Calculated properties

Q: What does r2SCAN+U give for the calcium nickel oxide CaNi7O12 [No. 204]?
A: The reflectance dip wavelength is 560 nm and the reflectivity at the dip wavelength is 26 %.

Task: estimate the r2SCAN+rVV10 result for the radium thorium sulfide Ra3ThS7 [No. 44].
Answer: energy separation ΔE to the next valence band 0.15 eV

Task: estimate the r2SCAN result for the radium americium oxide RaAmO3 [No. 167].
Answer: magnetic moment 0.00 Bohr magnetons per atom

Q: What does r2SCAN give for SrZnGe [P63/mmc]?
A: The Ge quadrupolar coupling magnitude is 6.40 MHz and the highest NQR transition frequency for Ge is 1.07 MHz.

Q: What does r2SCAN give for BaAlSn2 [Cmcm]?
A: The cell volume per atom is 30.5 Å³ per atom.

Task: estimate the HSE06 result for CrO(PO4) [No. 2].
Answer: calculated minimum direct band gap 3.44 eV

Task: estimate the r2SCAN+rVV10 result for C6H17AsN2O5 [No. 2].
Answer: ΔEf -0.48 eV atom⁻¹

Task: estimate the r2SCAN result for the magnesium zinc oxide MgZn2O3 [No. 164].
Answer: average electron effective mass 0.28 m₀

Task: estimate the r2SCAN result for Mg2AgGa2Al2 [C2/m].
Answer: cell volume per atom 19.2 Å³ per atom

Task: estimate the r2SCAN result for La5YMg6 intermetallic [No. 65].
Answer: magnetic moment 0.01 Bohr magnetons per atom

Task: estimate the HSE06 result for LiAl2PN4 [No. 121].
Answer: calculated minimum direct band gap 5.12 eV and calculated band gap in the presence of spin-orbit coupling 4.38 eV

Task: estimate the r2SCAN result for the titanium silicide Ti3Si [No. 139].
Answer: incompressibility 138 GPa

Q: What does r2SCAN give for Mg2RhGa intermetallic [No. 194] (remark: metallic, and in good metals electrons carry most of the heat)?
A: The B/G ratio is 2.43, the longitudinal speed of sound is 5.12 km s⁻¹, the transverse sound velocity is 2.64 km s⁻¹, the mean sound velocity vm is 2.95 km s⁻¹, the Debye temperature is 339 K and the glass limit of κ_lat is 0.86 W/(m·K).

Task: estimate the r2SCAN result for Ta2Pd9Sn [P4/mmm].
Answer: cell volume per atom 15.6 Å³ per atom

Task: estimate the r2SCAN result for Yb2Cu(SO4)2(TeO3)2 [No. 2].
Answer: magnetic moment 0.14 Bohr magnetons per atom

Task: estimate the r2SCAN result for Y3Pd3InAl2 intermetallic [No. 38].
Answer: distance between the nearest palladium and aluminum atoms 2.60 angstrom, distance between the nearest palladium and indium atoms 2.80 angstrom and distance between the nearest yttrium and palladium atoms 2.89 angstrom